Calculated properties

Formula & System & Functional & Remark & Smallest bonded O–Zr distance [Å] & d$_{max}$(O–Zr) [Å] & Surface–adsorbate O–Zr bond length [Å] \\
\hline
hydroxylated monoclinic ZrO$_{2}$($\bar{1}$11) surface (4.5 bridging OH/nm²) & surface O atom (bonded to 3 Zr, and to Zr of the adsorbate; 1.0 Å below the adsorbate-free surface's top heavy atom) beside the adsorbed product of the step O-Zr(NMe2)3* → O-Zr(NMe2)(NMeCH2)* + HNMe2 (earlier: Zr(NMe2)4 binds at O-H and loses NMe2 as HNMe2), adsorbate coverage of 0.75 per nm² & r2SCAN+rVV10 & the product may have lower forms & 2.22 & 2.38 & 2.05 \\